GeSi5 in C2/m, +2% uniaxial strain along [010] by revPBE => theoretical direct gap Eg,dir 0.686 eV
ordered WS0.75Se1.25 in P3m1, -1% biaxial strain in the (0001) plane by GFN1-xTB (tight binding) => theoretical direct gap Eg,dir 1.721 eV